First-principles data

amorphous HfO2 surface bearing 6.7 OH groups per nm², reaction [C4H4N]* + HfCl4 → Cl* + [C4H4N]HfCl3 at a full inhibitor layer of pyrrole (bound by pyrrole + OH* → C4H4N* + H2O; 3.3 per nm²), cell footprint 1.19 nm², gas pressure set to 10 Pa by transition-state theory on ωB97M-V//r2SCAN+rVV10 (remark: not checked against measurements; from a constrained structure, not a true saddle; in the adsorbed product the ligand only bridges to the surface; one patch of a glass that a learned potential made; other bonds change too; the products lie above the transition state; with estimated vibrations) -> lg(k_rev/s⁻¹), T = 250 °C 8.3
thermal ALD of Rh on Rh(111) from Rh(CH2CHCHCH2)Cp, then O2, then NH3, doses: 10 Pa for 2 s then 100 Pa for 10 s then 100 Pa for 10 s, with 5 s purges by a mean-field microkinetic model on rev-vdW-DF2 (worse than guessing on published processes) (remark: this model missed its lab check; the precursor already loosens a ligand as it lands; the model has no sink for the precursor's carbon, so any that stays limits growth; no growth of Rh, with solid C favoured; that may be false, as this functional puts deposition too far uphill) -> net areal density of Rh atoms added per cycle at 100 °C 0.00 atoms/nm²
reaction C2H4* → 2 CH2* on Mo/Si-terminated tetragonal MoSi2(110) by r2SCAN+rVV10//rev-vdW-DF2 (remark: the same calculation in rev-vdW-DF2 missed its lab check) -> forward activation barrier from the adsorbed reactant 1.69 eV, energy of the activated complex relative to the reactant in the gas phase 0.25 eV
amorphous ternary oxide containing gallium and zinc in a mole ratio of 5 to 1, H atom (neighbours Ga at 1.55 Å (which has 3 O), Zn at 1.98 Å (3 O); nearest O at 2.44 and 2.56 Å; H at 2.29 Å) at an O vacancy holding two H (charge 0; as two H on metals; the missing O was bonded to 2 Ga and 2 Zn; nearest metals Zn at 1.8 Å, Ga at 2.0 Å, Ga at 2.1 Å, Zn at 2.3 Å and Ga at 3.3 Å) by LAK on r2SCAN geometries (remark: such values missed their lab check, which had only other elements; a learned potential made the glass) -> electric quadrupole coupling constant C_Q of the ²H nucleus 0.091 MHz, quadrupolar asymmetry 0.07
SiH3Cl adsorbed on the Si-terminated TiSi(210) surface (b < c < a) by rev-vdW-DF2 -> zero-point energy change on adsorption (ΔZPE) 0 eV, net atoms-in-molecules (AIM) charge of the adsorbate -0.72 e, work function change upon adsorption at one adsorbate per 0.97 nm² 0.16 eV, wavenumber of the stiffest harmonic adsorbate mode 2150 cm-1
electron-induced heterolytic cleavage ZrClBr → ZrBr⁺ + Cl⁻ in the gas phase by PBE0-D3(BJ)//ωB97X-D3(BJ) (remark: not checked against measurements) -> thermodynamic energy threshold E_thr at 0 K 8.31 eV
sapphire (Al2O3), tin atom occupying an aluminum lattice site, +1 charge state, 1 × 10²⁰ defects per cm³, at 300 K within the relaxation time approximation, excluding scattering by free carriers by r2SCAN + T-matrix and Boltzmann transport (remark: this method missed its lab check on dopants that give free carriers; the defect's scattering is probably a little low) -> phonon frequency at 50% cumulative lattice thermal conductivity 4.2 THz, mean free path below which phonons carry 50% of the heat 40 nm
amorphous WO3 with 4.1 OH per nm² (a model of tungsten's native oxide), reaction [C4H10O3P]* + Ru(tmm)(CO)3 → [C4H10O3P]Ru(tmm)(CO)2* + CO (Ru(tmm)(CO)3 = tricarbonyl(trimethylenemethane)ruthenium) at a full inhibitor layer of butylphosphonic acid (bound by BuPO3H2 + OH* → PC4H10O3* + H2O; 1.4 per nm²), less one molecule per cell,, 1.46 nm² cell by optB88-vdW//r2SCAN+rVV10 (remark: not checked against measurements; one patch of a glass that a learned potential made) -> reaction energy with the products still adsorbed, referenced to the separated reactants 0.88 eV, reaction energy from the separated reactants to the separated products 1.17 eV